Compound & Symmetry & System & experiment & Theory & Result \\
\hline
BaFe$_2$P$_2$I$_2$ & Immm & +0.5% uniaxial deformation along [100] & - & PBEsol & lattice constant a 5.116 Å; lattice constant b 7.070 Å; lattice constant c 9.986 Å; density 5.193 g/cm³; mean distance to the nearest neighbour 2.386 Å; shortest distance from P to its first shell of neighbours 2.091 Å \\
MgZn$_5$O$_6$ & C222 & +1.5% uniaxial deformation along [001] & - & PBEsol & lattice constant a 4.529 Å; lattice constant b 13.59 Å; lattice constant c 4.627 Å; density 5.215 g/cm³; mean distance to the nearest neighbour 1.973 Å; shortest distance from Mg to its first shell of neighbours 1.968 Å \\
Tm$_2$NiGa$_5$Sn$_2$ & P4mm & - & - & PBE & lattice constant a 4.374 Å; lattice constant c 10.75 Å \\
cadmium metagermanate & R$\bar{3}$c & - & CdGeO3 (diopside type, C2/c): density 5.7 g/cm³ (direct density measurement) & PBEsol & lattice constant a 5.279 Å; lattice constant c 12.93 Å; density 7.440 g/cm³; mean distance to the nearest neighbour 1.974 Å; shortest distance from O to its first shell of neighbours 1.921 Å; longest distance from O to its first shell of neighbours 1.921 Å \\
Cs$_4$SnPbCl$_{12}$ & P4/mmm & - & - & PBEsol & lattice constant a 7.329 Å; lattice constant c 10.36 Å; density 3.828 g/cm³; mean distance to the nearest neighbour 2.752 Å \\
NbNiSi$_4$ & Amm2 & at 4 GPa & - & PBE & lattice constant a 3.853 Å; lattice constant b 3.392 Å; lattice constant c 12.33 Å; density 5.439 g/cm³; mean distance to the nearest neighbour 2.491 Å; mean distance from the Nb site to its 10 nearest neighbours 2.691 Å \\
Er$_3$V$_{11}$B$_4$ & P6/mmm & - & - & PBE & lattice constant a 5.409 Å; lattice constant c 10.23 Å \\
rock-salt rubidium chloride & - & at 1 GPa & RbCl (Fm-3m) at ambient pressure: a = 6.581 Å (298 K); RbCl (NaCl type, Fm-3m) at ambient pressure: density 2.76 g/cm³ & r²SCAN & lattice constant a 6.498 Å; density 2.927 g/cm³; mean distance to the nearest neighbour 3.249 Å; shortest distance from Cl to its first shell of neighbours 3.249 Å; longest distance from Cl to its first shell of neighbours 3.249 Å; change in volume -5.039 % \\